Crystal; Symmetry; Case; Method; E_surf of the energetically preferred (001) termination in the Au-rich limit [J/m2]; (001) work function (most stable termination, Au-rich limit) [eV]
titanium gold nitride Ti4Au6N3; R-3m; face: (0 0 1), rich: Au; DFT-r2SCAN; 0.90; 4.89